DFT results

At the r2SCAN+SOC level, substitutional O on the N site (site 3 of 3) in Hf2MoN3 (space group No. 187) (1 in 24) shows an electronic DOS in a window of about ±0.4 eV centered on the Fermi energy of 0.498 states/eV per atom.

According to r2SCAN+SOC, substitutional Sr on the Ba site in Ba3Mg4Zn4 (space group No. 121) (1 in 9) has an electronic DOS in a window of about ±0.4 eV centered on the Fermi energy of 0.763 states/eV per atom.

According to PET-OMat-S (machine-learned potential), substitutional Sc on the Y site in YZrZn2 (space group No. 225) (1 in 8) has a substitutional energy of -0.12 eV.

At the r²SCAN level, a neutral N vacancy (next to 4 Hf and 2 Nb) in Hf4NbC2N3 (space group C2/m) (30-atom cell) shows a mean outward relaxation of the nearest neighbours around the defect of 0.043 angstrom and a largest atomic shift in the host crystal of 0.058 angstrom.

At the rVV10 level, neutral antisite Se on the Zr sublattice in Hf2ZrSe2Te4 (space group No. 156) (36-atom cell, from the pure elements) shows a defect formation enthalpy ΔHf of 3.68 eV.

At the PBEsol level, a neutral Ta-on-Ti antisite in TiTaSb (space group I4/mmm) (30-atom cell) shows an electronic DOS in a window of about ±0.4 eV centered on the Fermi energy of 0.643 states/eV per atom.

At the r²SCAN level, the (10-10) surface of Pb3Sn3S2Se4 (space group No. 164) (3.6 Å film) shows a VBM depth below vacuum of 4.71 eV.

At the vdW-DF-cx level, Hf2Zr2Se4Te3S (space group No. 8) shows a computed bandgap energy of 0.00 eV.

At the HISS level, substitutional S on the I site in AlSeI (space group No. 12) (1 in 12) (remark: doubtful) shows a total magnetization of the cell of 1 Bohr magnetons.

According to optB86b-vdW, Co2AlGe (space group No. 225) has an electronic DOS in a window of about ±0.4 eV centered on the Fermi energy of 0.508 states/eV per atom, a spin polarization near EF of 14.74 % and a maximum spin magnetic moment on a single atom of 0.624 Bohr magnetons.

According to MS-B86bl, the (110) surface of MgScRhPt (space group No. 216) (4.5 Å film) has an electronic DOS in a window of about ±0.2 eV centered on the Fermi energy of 0.332 states/eV per atom.

At the PBEsol level, a (110) thin film of ScAuAg (about 7 Å thick, with Cu for the outermost Ag) shows a WF of 4.04 eV.

At the rev-vdW-DF2 level, a 2D sheet of PbAt2 (space group No. 166) (3 layers) shows a cleavage energy Ecl of 0.20 J m⁻².

At the MS-PBEl level, Pt4Se6TeS (space group Cm) (remark: doubtful: it includes the strain energy of another functional's geometry) shows an enthalpy of mixing ΔH_mix from the C2/m end members Pt2Se3Te and Pt2Se3S of 1.276 meV per atom.

At the PBEsol level, substitutional Sb on the vanadium site (12-fold site) in V3B2 (space group No. 127) (1 in 18) shows a substitutional energy of 2.68 eV.

At the PBEsol level, a (110) film of HfPtNiIn (about 9 Å thick, with Cd for the outermost In) shows a mean NN distance of 2.637 angstrom, a distance between the outermost atomic planes of 7.156 angstrom and a nearest-neighbour separation between a substitutional atom and the host film of 2.805 angstrom.